DFT results

| crystal | symmetry | system | method | quadrupole coupling constant CQ(²⁷Al) [MHz] | site spin magnetisation (Voronoi-cell integration) [electrons] |
|---|---|---|---|---|---|
| wurtzite AlN | P6_3mc | nitrogen self-interstitial (N_i), charge +1, spin 1, about Cs symmetry, nucleus: Al with 4 N at 1.86 to 1.90 Å, 4.43 Å from the atom with the most spin, mean of 2 alike | DD-PBE0 on HSE06 geometries | -2.63 | 0.003 |
| α-Al2O3 | - | vacancy-carbon pair (V_Al–C_Al), charge -1, spin 1/2, about C1 symmetry, nucleus: Al with 6 O at 1.80 to 2.05 Å, 1.94 Å from the atom with the most spin | r²SCAN on HSE06 geometries | 5.81 | -0.006 |